Computed values

[RPBE] Ni4TiPbO8 in F-43m (remark: not the ground state): largest spin moment on one atom = 1.512 μB
[r²SCAN] CoCl2, free-standing 2D crystal, uniaxial strain of +1.5% parallel to the shortest primitive vector: largest spin moment on one atom = 2.631 μB, energy relative to the unstrained cell = 0.784 meV/atom, uniaxial stress, positive in tension = 0.546 N/m
[GGA-PBE] HfMoSe4 in P-4m2: largest spin moment on one atom = 1.691 μB
[r²SCAN] NiVF5 in C2/c: largest spin moment on one atom = 1.890 μB
[PBE+U] BaV2Sb2O7 in R32: largest spin moment on one atom = 1.830 μB
[r²SCAN] VNbO4 in I4_1md, magnetic moments reversed on every other (001) plane: largest spin moment on one atom = 1.643 μB
[HSE06] VMoSe3S in P3m1: largest spin moment on one atom = 1.131 μB
[GGA-PBE] Nb6V3Ni3C2 in Imm2: largest spin moment on one atom = 0.000 μB
[HSE06] ScBi2FeO6 in R3, +2.25% isotropic strain within the (0001) plane (remark: not the ground state): largest spin moment on one atom = 3.995 μB
[rev-vdW-DF2] ordered W0.5Mo0.5VO5, free-standing 2D crystal, in-plane εxx = εyy = -0.5%: largest spin moment on one atom = 0.901 μB
[HSE06] PbMnS3 in P63mc: largest spin moment on one atom = 3.389 μB
[LDA] MgMnS2 in P-4m2: largest spin moment on one atom = 4.343 μB
[r²SCAN] Hf2TiVO8 in C2/m, -2.4% isotropic strain within the (001) plane: largest spin moment on one atom = 0.978 μB
[r²SCAN] NaFeBO3 in C2/c: largest spin moment on one atom = 3.640 μB
[PBE+U] GdIr4Ge2 in P42/mnm: largest spin moment on one atom = 6.880 μB
[LDA] TiSi2 in Fm-3m (remark: doubtful): largest spin moment on one atom = 0.000 μB